[r²SCAN] orthorhombic intermetallic Sc5RuGa2 (Pbam): nearest neighbours (Sc–Ru) = 2.61 Å, nearest neighbours (Sc–Ga) = 2.83 Å
[r²SCAN] Fe2Ni2Ga (R-3m): reflectance (450 nm) = 52 %, reflectance (550 nm) = 53 %, reflectance (633 nm) = 56 %, reflectance (650 nm) = 55 %
[r²SCAN+rVV10] trigonal AlSiS3 (P-31m): distance to the next valence band = 0.68 eV
[r²SCAN] Ca2LaAl6 (P6/mmm): plasma frequency = 4.20 eV, rms Fermi velocity = 5.83 ×10⁵ m/s, resistivity times mean free path = 17.1 ×10⁻¹⁶ Ω m², lowest plasma frequency = 3.46 eV, highest plasma frequency = 5.39 eV, resistivity times mean free path along best axis = 10.7 ×10⁻¹⁶ Ω m²
[r²SCAN] tetragonal Y2RuSi2 (yttrium ruthenium silicide) (P4/mbm): field gradient Vzz (Y) = 1.04 ×10²¹ V/m², field gradient's asymmetry (Y) = 0.19, field gradient Vzz (Ru) = 7.39 ×10²¹ V/m², field gradient's asymmetry (Ru) = 0.00, quadrupole coupling size (Ru) = 82.2 MHz, highest NQR line (Ru) = 24.7 MHz
[r²SCAN+rVV10] orthorhombic BaHgGeS4 (Ama2): volume = 26 Å³/atom
[r²SCAN] Sc5MgBi3 (P63/mcm): energy of formation = -0.5 eV/atom
[r²SCAN] tetragonal intermetallic Rh2In2Sn (P4/mbm): volume = 19 Å³/atom
[r²SCAN] monoclinic Cu3AsSeS3 (Cm): interband ε2 (3 eV) = 9.6, interband ε2 (5 eV) = 5.7
[r²SCAN+rVV10] NbW2Se2S4 (R3m): energy of formation = -0.9 eV/atom
[r²SCAN] MnCoRhGa (F-43m): mean Bader basin volume (Mn) = 10.3 Å³, mean Bader basin volume (Co) = 12.2 Å³, mean Bader basin volume (Rh) = 17.1 Å³, mean Bader basin volume (Ga) = 11.8 Å³
[r²SCAN] tetragonal intermetallic Pd3Ga (I4/mcm): mean Bader basin volume (Pd) = 15.8 Å³, mean Bader basin volume (Ga) = 11.5 Å³
[r²SCAN] rhombohedral Sr6CdZr(BO3)6 (R-3): field gradient Vzz (Zr) = 3.23 ×10²¹ V/m², field gradient's asymmetry (Zr) = 0.00, quadrupole coupling size (Zr) = 13.8 MHz, highest NQR line (Zr) = 4.13 MHz, field gradient Vzz (B) = 2.67 ×10²¹ V/m², field gradient's asymmetry (B) = 0.35
[HSE06] Rb5PdAs2 (P63/mmc): calculated band gap = 0.0 eV
[r²SCAN+U] rhombohedral NiCo2RhO6 (nickel cobalt rhodium oxide) (R3): plasma frequency = 0.75 eV, rms Fermi velocity = 0.88 ×10⁵ m/s, resistivity times mean free path = 84.3 ×10⁻¹⁶ Ω m², lowest plasma frequency = 0.62 eV, highest plasma frequency = 0.81 eV, resistivity times mean free path along best axis = 76.2 ×10⁻¹⁶ Ω m²
[r²SCAN] cubic intermetallic FeRhPdCu (F-43m): magnetisation = 0.96 T, spin polarisation at Fermi level = -23 %
[r²SCAN] tetragonal Ca7Sb3O2 (I4/mmm): resistivity times mean free path along worst axis = 190 ×10⁻¹⁶ Ω m²
[r²SCAN] cubic Zr4Os2C (zirconium osmium carbide) (Fd-3m): states at Fermi level with spin-orbit coupling = 0.54 per eV per atom, cohesive energy with spin-orbit coupling = 7.09 eV/atom
[r²SCAN] Pt3In2Sn (Cmcm): states at the Fermi level = 0.34 per eV per atom
[r²SCAN] Ba2CuIrO6 (I4/mmm): net moment = 0.0 μB/atom
[r²SCAN] orthorhombic intermetallic VRuPd (Cmc2_1): states at the Fermi level = 0.66 per eV per atom
[r²SCAN+SOC] trigonal BaCu2SnS4 (CBTS) (P3_121): valence spin splitting = 33 meV, valence spin splitting coefficient α = 0.33 eV Å, conduction spin splitting = 0.00 meV
[HSE06] monoclinic LiMnAlH6 (lithium manganese aluminum hydride) (P2_1/c): sizes of the largest moments within atomic spheres (Mn) = 0.75 μB
[r²SCAN shifted to the HSE06 gap] AgSbOS (Pbcm): refractive index at long wavelengths = 2.77, electronic permittivity = 7.66, refractive index at 589 nm = 3.11, birefringence at long wavelengths = 0.239, birefringence at 589 nm = 0.401, onset of direct absorption at 1 per μm = 2.41 eV